Calculated properties

gallium zinc oxide (amorphous, 5 Ga per 1 Zn), Ga atom (bonded to 4 O; 2.50 Å from the defect) at interstitial H (charge +1; as a hydroxyl; nearest metals Ga at 2.3 Å, Ga at 2.3 Å, Ga at 2.5 Å, Ga at 3.3 Å and Ga at 3.3 Å) by DFT (r2SCAN) (remark: not checked against measurements; a learned potential made the glass; without the cell's charged background, about 0.2 eV higher per unit of positive charge; with the core hole its sign may differ) => initial-state Ga 1s core-level binding energy shift relative to the Ga average in the defect-free film -0.08 eV, initial-state Ga 1s core-level binding energy shift relative to the same atom in the defect-free structure 0.07 eV
amorphous In-Ga-Zn oxide (In:Ga:Zn = 1:1:2), Ga atom (bonded to 4 O; 2.54 Å from the defect) at interstitial H (charge -1; as a hydroxyl; nearest metals Zn at 2.4 Å, Zn at 2.5 Å, Zn at 2.5 Å, Ga at 2.5 Å and Zn at 2.9 Å) by DFT (r2SCAN) (remark: not checked against measurements; a learned potential made the glass; it may ionize in a larger cell; metals trap two of the electrons, and in HSE06 such forms are almost never as stable as charge +1; without the cell's charged background, about 0.2 eV higher per unit of positive charge; with the core hole its sign may differ) => initial-state Ga 1s core-level binding energy shift relative to the Ga average in the defect-free film -0.05 eV, initial-state Ga 1s core-level binding energy shift relative to the same atom in the defect-free structure 0.22 eV